DFT results

Calculations on NbS4Ti (No. 10) with derived from the RPA on formation and cohesion (on PBEsol's orbitals) yield a formation energy per S atom by the RPA of -1.85 eV.
Calculations on Zn2SnS4 (I-42m) with derived from the RPA on formation and cohesion (on PBEsol's orbitals) yield a formation energy per S atom by the RPA of -1.31 eV.
Calculations on Cu2S3Se (No. 6) with derived from the RPA on formation and cohesion (on PBEsol's orbitals) yield a formation energy per S atom by the RPA of -0.28 eV.